rutile SnO2 [P42/mnm], Ge substituting for O, 25% Ge | DFT-LDA | reflectivity R(λ = 589 nm): 35.23 % | extinction coefficient at 589 nm: 1.716 | RI at 193 nm: 1.677 | extinction coefficient at 193 nm: 1.204
Cl2 I1 Na1 [P63/mmc, No. 194], (10-10) face, 11.4 Å slab | DFT-LDA (remark: doubtful: it includes the strain energy of another functional's geometry) | E_surf: 0.1 J m-2
rock-salt HfN [Fm-3m], Ga substituting for Hf, 1 in 16 | DFT (r2SCAN) | substitution energy: 4.5 eV
Al8 Cu2 Mo1 Nb1 [P312, No. 149], neutral vacancy on the Al sublattice (VAl) (next to 6 Al, 3 Cu and 3 Nb), pure-element reservoirs, 36-atom supercell | DFT (PBEsol) | formation energy: 1.2 eV
Pt5Se8Te2 [P3m1], neutral Pt-on-Te antisite (site 1 of 2), 45-atom cell, from the pure elements | r2SCAN+D3(BJ) (remark: doubtful) | formation energy: 0.9 eV
La3Y5Ge3Se5 [Cm] | PET-OMat-S (machine-learned potential) | modulus of rigidity (Hill average): 37.17 GPa | polycrystalline Young's modulus (Hill): 93.35 GPa | maximum phonon frequency at Γ (simulation cell): 195.1 1/cm | E_mix (ref. La8Ge3Se5 and Y8Ge3Se5, both R-3m): 33.81 meV atom⁻¹ | VRH Poisson's ratio: 0.256 | longitudinal sound speed in the polycrystalline material: 4.448 km s⁻¹
Ge3 Hf5 [P63/mcm, No. 193], Ge-site W (WGe), on 1 of 12 sublattice sites | r2SCAN+SOC (remark: doubtful: it includes the strain energy of another functional's geometry) | substitution energy: 2.9 eV
α-Cu3V2O8 [P-1, No. 2], O-site Cl (Cl_{O}) (site 2 of 4), on 1 of 16 sublattice sites | DFT (PBEsol) (remark: doubtful) | M_tot per cell: 1.012 μB
Y2PTe [R3m], Zr substituting for Y (3-fold site), 1 in 14 | r2SCAN+SOC (remark: doubtful: it includes the strain energy of another functional's geometry) | substitution energy: 1.1 eV
Ge1 Si11 [P31m, No. 157] | DFT (r2SCAN) | computed widest DOS gap near the Fermi level EF: 0.606 eV | computed energy gap between occupied and unoccupied states: 0.606 eV
Ge4 Ir1 Pt3 [Pm, No. 6], neutral vacancy on the Ge sublattice (VGe) (next to 2 Ge, 1 Ir and 5 Pt), periodic cell with 32 atoms | DFT (PBEsol) | electronic density of states near the Fermi level (within about 0.4 eV): 0.289 states/eV per atom
Ba1 P1 Sc1 [P4/nmm, No. 129], neutral vacancy on the Sc sublattice (VSc), periodic cell with 24 atoms | DFT (PBEsol) | electronic density of states near the Fermi level (within about 0.4 eV): 1.028 states/eV per atom
Ni2 Sn1 Ti1 [Fm-3m, No. 225], (110) face, 4.3 Å slab | HSE12s+SOC (remark: doubtful: it includes the strain energy of another functional's geometry) | E_surf: 1.8 J m-2
Mo4 Nb4 W3 [C2/m, No. 12], (110) face, 8.9 Å slab | hybrid DFT (HSE06) | work function: 4.3 eV
Mg2 Sr1 Zn9 [C2/m, No. 12], neutral vacancy on the Zn sublattice (VZn) (site 2 of 3), periodic cell with 36 atoms | vdW-DF2 | electronic density of states near the Fermi level (within about 0.4 eV): 0.294 states/eV per atom
Bi1 Cu1, free-standing 2D crystal | DFT (r2SCAN) | electronic density of states near the Fermi level (within about 0.4 eV): 0.312 states/eV per atom
orthorhombic SrZrO3 [Pnma, No. 62] | hybrid DFT (HSE06) | computed widest DOS gap near the Fermi level EF: 5.331 eV | computed energy gap between occupied and unoccupied states: 5.331 eV
Mo1 Se3 Ta1 Te1 [Pmm2, No. 25], neutral Mo-on-Ta antisite (MoTa) (next to 6 Se), pure-element reservoirs, 24-atom supercell | r2SCAN+rVV10 (remark: doubtful: the cell's symmetry or starting geometry may have kept it from a lower structure) | formation energy: 0.6 eV
ordered Ta1.75Nb0.25N [P3m1, No. 156], neutral vacancy on the Ta sublattice (VTa) (site 1 of 7), periodic cell with 48 atoms | hybrid DFT (HSE06) | electronic density of states near the Fermi level (within about 0.4 eV): 0.348 states/eV per atom
Hf2Zr3N4 [P-3m1], (10-10) surface, 8.3 Å film | BEEF-vdW (remark: doubtful: it includes the strain energy of another functional's geometry) | E_surf: 2.4 J m-2
Cr4 N1 [Fdd2, No. 43], (110) face, 9.4 Å slab | GAM (remark: doubtful: it includes the strain energy of another functional's geometry) | E_surf: 3.1 J m-2
Ir2 Mg1 O6 [P42/mnm, No. 136], (001) face, 18.5 Å slab | vdW-DF3-opt1 | work function: 5.9 eV
Ni1 Ti2 [Cmcm, No. 63], (010) face, 8.6 Å slab | DFT-LDA (remark: doubtful: it includes the strain energy of another functional's geometry) | E_surf: 2.5 J m-2
F5 Ni1 Y1 [C2/c, No. 15], (100) face, 8.1 Å slab | r2SCAN+rVV10 (remark: not the ground state) | valence band maximum below the vacuum level: 7.5 eV
Sn4Ge4Se7S5 [P1] | PET-MAD-S 1.6 (machine-learned potential) (remark: doubtful: it includes the strain energy of another functional's geometry) | E_mix (ref. SnGeSe3 and SnGeS3, both P21/c): 5.053 meV atom⁻¹
As2 Ni1 Y2 [P63/mmc, No. 194], (11-20) face, 8.1 Å slab | hybrid DFT (HSE06) | valence band maximum below the vacuum level: 4.0 eV
Au2 Ir1 Sc1 [P4/mmm, No. 123] | DFT-LDA | electronic density of states near the Fermi level (within about 0.4 eV): 0.192 states/eV per atom
In1 La2 N1 Sr1 [P2/m, No. 10], In-site Fe (FeIn), on 1 of 6 sublattice sites | DFT (r2SCAN) | substitution energy: 3.6 eV
Ag1 Pt2 Sc4 [R-3m, No. 166], (10-11) face, 11.8 Å slab | BEEF-vdW | electronic density of states near the Fermi level (within about 0.2 eV): 0.962 states/eV per atom
Au1 Cu1 In2 Sn4 [P3m1, No. 156], neutral vacancy on the Sn sublattice (VSn) (next to 3 Au and 3 Cu), pure-element reservoirs, 32-atom supercell | SevenNet-0 (machine-learned potential) | formation energy: 0.8 eV
B1 Co6 Ta2 [Fm-3m, No. 225] | DFT (r2SCAN) | electronic density of states near the Fermi level (within about 0.2 eV): 0.418 states/eV per atom | spin polarisation of the electronic states near the Fermi level: -86.72 % | highest spin magnetic moment among all atomic sites: 0.262 μB
Ge4 S1 Sn2 Te5 [Pm, No. 6] | MACE-MPA-0 (machine-learned potential) | heat of formation: -0.2 eV per atom